First-principles data

ωB97M-V/SMD//B3LYP-D4 run on second transition state in the aqueous cleavage of the Si-Si bond of Si(OH)3-SiH3 (a cluster model of silicon) by H2F3⁻, 3 further explicit waters, etchant at 1 mol/L, associative path; at this point: Si-Si breaks and 4 H transfers finished: Si-Si WBO (bond to leaving group) = 0.15, intrinsic atomic orbital partial charge on the central silicon atom = 1.95 e, partial charge on the leaving silicon from intrinsic atomic orbital analysis = -0.30 e
ωB97M-V/SMD//B3LYP-D4 run on first transition state in the aqueous cleavage of the Si-Si bond of SiH2-SiH2 in the ring SiH2(SiH2)4 (a cluster model of amorphous silicon) by F⁻, 3 further explicit waters, etchant at 1 mol/L, associative path; at this point: Si-F forms finished: Si-Si WBO (bond to leaving group) = 0.98, intrinsic atomic orbital partial charge on the central silicon atom = 0.40 e, partial charge on the leaving silicon from intrinsic atomic orbital analysis = 0.19 e, Wiberg index of the developing Si···F bond = 0.17
ωB97M-V/SMD//B3LYP-D4 run on first intermediate in the aqueous cleavage of the Si-Si bond of SiH2-SiH2 in the ring SiH2(SiH2)5 (a cluster model of amorphous silicon) by water, 3 further explicit waters, in pure water, associative path; at this point: adduct finished: Si-Si WBO (bond to leaving group) = 0.95, intrinsic atomic orbital partial charge on the central silicon atom = 0.53 e, partial charge on the leaving silicon from intrinsic atomic orbital analysis = 0.16 e, Si–O Wiberg index for the newly created bond = 0.37
ωB97M-V/SMD//B3LYP-D4 run on second transition state in the aqueous cleavage of the Si-Si bond of SiH2(SiH3)-SiH3 (a cluster model of silicon) by F⁻, 1 further explicit water, etchant at 1 mol/L, associative path; at this point: Si-Si breaks finished: Si-Si WBO (bond to leaving group) = 0.04, intrinsic atomic orbital partial charge on the central silicon atom = 0.90 e, partial charge on the leaving silicon from intrinsic atomic orbital analysis = -0.29 e
ωB97M-V/SMD//B3LYP-D4 run on first intermediate in the aqueous cleavage of the Si-Si bond of SiH-Si at a corner of a ten-atom cage cut from silicon and capped with H, as on a (111) face (a cluster model of silicon) by water, 3 further explicit waters, in pure water, associative path; at this point: adduct finished: Si-Si WBO (bond to leaving group) = 0.96, intrinsic atomic orbital partial charge on the central silicon atom = 0.42 e, partial charge on the leaving silicon from intrinsic atomic orbital analysis = 0.19 e, Si–O Wiberg index for the newly created bond = 0.39
ωB97M-V/SMD//B3LYP-D4 run on the second transition state in the aqueous oxidation of the Si-Si bond of SiH(SiH3)2-SiH3 (a cluster model of silicon) by H2O2 with NH3, 3 further explicit waters, etchant at 1 mol/L, its parts already together, multistep oxidation; at this point: Si-O forms, Si-Si breaks, O-O breaks and H transfer finished: Si-Si WBO (bond to leaving group) = 0.65, intrinsic atomic orbital partial charge on the central silicon atom = -0.02 e, partial charge on the leaving silicon from intrinsic atomic orbital analysis = 0.69 e, Wiberg index of the developing Si···O bond = 0.19
ωB97M-V/SMD//B3LYP-D4 run on second transition state in the aqueous cleavage of the Si-Si bond of SiH(SiH3)2-SiH3 (a cluster model of silicon) by HF2⁻, 3 further explicit waters, etchant at 1 mol/L, associative path; at this point: Si-Si breaks and H transfer finished: Si-Si WBO (bond to leaving group) = 0.12, intrinsic atomic orbital partial charge on the central silicon atom = 0.65 e, partial charge on the leaving silicon from intrinsic atomic orbital analysis = -0.08 e
ωB97M-V/SMD//B3LYP-D4 run on intermediate in the aqueous oxidation of the Si-Si bond of Si(OH)3-SiH3 (a cluster model of silicon) by H2O2, no further explicit waters, etchant at 1 mol/L, multistep oxidation; at this point: adduct finished: Si-Si WBO (bond to leaving group) = 0.83, intrinsic atomic orbital partial charge on the central silicon atom = 1.53 e, partial charge on the leaving silicon from intrinsic atomic orbital analysis = 0.28 e